With harmonic transition-state theory on RPBE//rev-vdW-DF2, we obtain for the reaction HI* → H* + I* on Ir(111) precovered with 1.9 (Cp) per nm² (1.61 nm² cell) (remark: the layer has a lower arrangement that the search missed; counts from the reactant's rearranged layer; the top may be too high, as its layer is in a higher form than the reactant's; the saddle is mainly another motion than the bond's breaking) a lg(k_rev/s⁻¹) at 300 °C, site-normalised, unit coverages of -1.3.
With harmonic transition-state theory on RPBE//rev-vdW-DF2, we obtain for the reaction AlH(CH3)2* → AlH(CH3)* + CH3* on Al/Ir-terminated IrAl(110) precovered with 3.9 Al per nm² (1.02 nm² cell) (remark: an adsorbed state may be short-lived; the saddle is mainly another motion than the bond's breaking) a lg(k_rev/s⁻¹) at 300 °C, site-normalised, unit coverages of -3.0.
With harmonic transition-state theory on r2SCAN+rVV10//rev-vdW-DF2, we obtain for adsorbed SiH₃CH₃ splitting into adsorbed CH₃ and adsorbed SiH₃ on the Si-terminated (101̄2) facet of NbSi₂, precovered with 7.8 CH₃O nm⁻² (supercell area of 1.53 nm²) (remark: the same calculation in rev-vdW-DF2 missed its lab check on clean surfaces' barriers; the surface itself rearranges; the layer rearranges into a higher form than its reference, and a lower one may exist; only an estimate, as no saddle converged) a lg(k_rev/s⁻¹) at 300 °C, site-normalised, unit coverages of -1.4 and a log10(s_r) at 300 °C, with s_r the reactive sticking coefficient without blocking by the layer of -23.9.
With harmonic transition-state theory on optB88-vdW//rev-vdW-DF2, we obtain for the reaction RhO(EtCp)* → RhO* + (EtCp)* on Rh(100) (remark: the same calculation in rev-vdW-DF2 missed its lab check on barriers; further bonds break past the saddle) a lg(k_rev/s⁻¹) at 300 °C, site-normalised, unit coverages of 5.9.